When W₂MoSi₆ (space group Fmmm) is calculated with r²SCAN (remark: doubtful), the density of states within about 0.2 eV of the Fermi level is 0.072 states/eV per atom.
We ran GGA-PBE on antiperovskite La3InN (space group Pm-3m) and found that its density of states within about 0.2 eV of the Fermi level is 0.515 states/eV per atom.
We ran GGA-PBE on Na₃ScAs₂ (space group Cmmm) (external pressure of 4 GPa) and found that its density of states within about 0.2 eV of the Fermi level is 0.321 states/eV per atom.
When Co₃PdSi₄ (space group R3) (+1% (10-10) biaxial strain) is calculated with GGA-PBEsol, the density of states within about 0.2 eV of the Fermi level is 0.427 states/eV per atom, the energy relative to the unstrained cell is 2.554 meV/atom and the mean in-plane stress, positive in tension is 3.580 GPa.